First-principles data

According to DFT (r2SCAN), Cu2ZnGeTeS3 (Cm) (temperature: 900, carriers: electrons, doping: 19) has a CBM deformation potential E_def of 5.5 eV and a high-frequency dielectric constant used as input to AMSET of 9.6. At the DFT (r2SCAN) level, LiPd6Al (Fm-3m) shows a r2SCAN square-wire resistivity ρ (w = 8 nm, T = 300 K) of 37.6 uOhm cm.